[PBEsol+U] Li8TiO6 (R-3), at 9 GPa: V/N = 7.8 A^3/atom
[DFT (PBE)] GaS, atomically thin sheet: electron effective mass = 0.22 m_0
[PET-OMAD-S (machine-learned potential)] YIn2AlN4 (#119): enthalpy of formation = -0.58 eV/atom
[PBE+U] Cs2VFeF8 (P2/c): largest single-site spin moment (m_max) = 4.430 μ_B
[PBE+U] MnBiFe2O6 (#146) (remark: not the ground state): electronic density of states near the Fermi level (within about 0.2 eV) = 0.249 states/eV per atom, spin polarization near EF = -17.48 %, largest single-site spin moment (m_max) = 4.075 μ_B
[DFT (PBE)] AlSiGeTaO8 (#119), biaxially strained by +0.5% in the (001) plane: calculated bandgap energy = 3.61 eV
[DFT (r2SCAN)] ZrSnS4, atomically thin sheet, lattice parameters set to ZrSnSe4 values: EA = 6.37 eV
[LAK] Ru2SnSeS2 (#7) (remark: doubtful: it includes the strain energy of another functional's geometry): enthalpy of formation = -0.37 eV/atom
[PBE+SOC] rhombohedral Sb (R-3m), at 6 GPa (remark: doubtful): electronic density of states near the Fermi level (within about 0.2 eV) = 0.209 states/eV per atom
[DFT (r2SCAN)] ordered Sn0.25Ge0.375Si0.375 (#8), under uniaxial strain of +0.8% in the [001] direction: longest Sn bond length in the first coordination shell = 2.720 Å
[DFT-LDA] γ-InSe: V/N = 28.2 A^3/atom
[DFT (PBE)] MgCd2Te3 (P3m1): calculated bandgap energy = 0.98 eV
[DFT (PBEsol)] Mg3SeTe2 (#44), under uniaxial strain of +1.5% in the [100] direction (remark: without LO-TO splitting): top zone-centre optical mode = 278 cm-1
[DFT (PBEsol)] zinc-blende InBi, (110) biaxial strain, ε∥ = +3%, ε⊥ = 0 (remark: doubtful): electronic density of states near the Fermi level (within about 0.2 eV) = 0.119 states/eV per atom, total energy per atom referenced to zero strain = 14.65 meV atom⁻¹
[DFT (r2SCAN)] GeSe2, sheet, +1.6% biaxial strain in its plane: ionization potential (IP) = 6.11 eV
[DFT (PBE)] PtNi3Si4 (#6): ⟨d⟩ from the Pt site to its 10 NNs = 2.593 Å